Calculations on rhombohedral Cu3S2 [R32] with SCAN yield a calculated E_g of 0.00 eV.

With r²SCANh, we obtain for triclinic AgCdVSO3 [P1] (using the AgZnVSO3 cell parameters) a calculated E_g of 2.50 eV.